Computed values

tetragonal FeCr4 in I4/m, No. 87 | MEAM (force field) | lowest ω_opt(Γ) (< 0 if imaginary) 216.2 cm^-1
rhombohedral ZnCd3Se2Te2 in R3m, No. 160 | PET-OMat-S (machine-learned potential) | lowest ω_opt(Γ) (< 0 if imaginary) 25.91 cm^-1
tetragonal Na5HCl4 in I4/mmm, No. 139 | PET-MAD-S 1.6 (machine-learned potential) | lowest ω_opt(Γ) (< 0 if imaginary) -53.16 cm^-1
monoclinic InAlAg2S2Te2 in C2, No. 5 | PET-MAD-S 1.6 (machine-learned potential) | lowest ω_opt(Γ) (< 0 if imaginary) 10.34 cm^-1
rhombohedral HgCsAs3O6 in R3, No. 146 | MACE-MPA-0 (machine-learned potential) | lowest ω_opt(Γ) (< 0 if imaginary) 50.14 cm^-1
tetragonal Bi4MgPd3Sr2 in P-4m2, No. 115 | SevenNet-0 (machine-learned potential) | lowest ω_opt(Γ) (< 0 if imaginary) -32.51 cm^-1
monoclinic NiPtRh4 in Pm, No. 6 | MACE-MPA-0 (machine-learned potential) | lowest ω_opt(Γ) (< 0 if imaginary) 79.49 cm^-1
monoclinic zirconium germanate in P21/c, No. 14 | MACE-MPA-0 (machine-learned potential) | lowest ω_opt(Γ) (< 0 if imaginary) 61.66 cm^-1
monoclinic C10H2I2O2S2 in P21/c, No. 14, under 6 GPa | rVV10 | lowest ω_opt(Γ) (< 0 if imaginary) 11.27 cm^-1
monoclinic CuAuRb2Se2 in C2/m, No. 12 | r²SCAN | lowest ω_opt(Γ) (< 0 if imaginary) 25.71 cm^-1
rhombohedral MoW4Ta2 in R-3m, No. 166 | EAM (force field) | lowest ω_opt(Γ) (< 0 if imaginary) 113.4 cm^-1
monoclinic SnSi4C5 in Cm, No. 8 | GFN1-xTB (tight binding) | lowest ω_opt(Γ) (< 0 if imaginary) 135.4 cm^-1
monoclinic Cd2SnSTe2 in C2/m, No. 12 | MACE-MPA-0 (machine-learned potential) | lowest ω_opt(Γ) (< 0 if imaginary) -70.92 cm^-1
Y2CoNi4Ge3 in P-4m2 | PET-OMat-S (machine-learned potential) | lowest ω_opt(Γ) (< 0 if imaginary) 79.37 cm^-1
orthorhombic V3Mn5 in Cmmm, No. 65 | MACE-MPA-0 (machine-learned potential) | lowest ω_opt(Γ) (< 0 if imaginary) 151.5 cm^-1
monoclinic NbTa2PO10 in Cm, No. 8 | PET-OMat-S (machine-learned potential) | lowest ω_opt(Γ) (< 0 if imaginary) 66.01 cm^-1
tetragonal GaCd2LiSe4 in I-4, No. 82 | LDA | lowest ω_opt(Γ) (< 0 if imaginary) 48.26 cm^-1
triclinic C40H60N2O6 in P-1, No. 2, under 4 GPa | PET-OMAD-S+D3(BJ) (machine-learned potential) | lowest ω_opt(Γ) (< 0 if imaginary) 60.75 cm^-1
Ti6CuGa2 in P-62m | MACE-MPA-0 (machine-learned potential) | lowest ω_opt(Γ) (< 0 if imaginary) 99.53 cm^-1
tetragonal AgMnHf in I4mm, No. 107 | GGA-PBEsol | lowest ω_opt(Γ) (< 0 if imaginary) 137.2 cm^-1
cubic MoSrSe3 in Pm-3m, No. 221 | PET-MAD-S 1.6 (machine-learned potential) | lowest ω_opt(Γ) (< 0 if imaginary) -43.29 cm^-1
rhombohedral HfBi2PbO6 in R3, No. 146 | GGA-PBEsol | lowest ω_opt(Γ) (< 0 if imaginary) 75.31 cm^-1 | mean high-frequency relative permittivity 6.649 | directionally averaged long-wavelength refractive index 2.579 | birefringence (ne − no) -0.108
triclinic C17H10FN3O2 in P-1, No. 2, under 3 GPa | PET-OMat-S+D3(BJ) (machine-learned potential) | lowest ω_opt(Γ) (< 0 if imaginary) 42.35 cm^-1
monoclinic C6H6N2OS2 in P21, No. 4, under 0.5 GPa | rVV10 | lowest ω_opt(Γ) (< 0 if imaginary) 56.64 cm^-1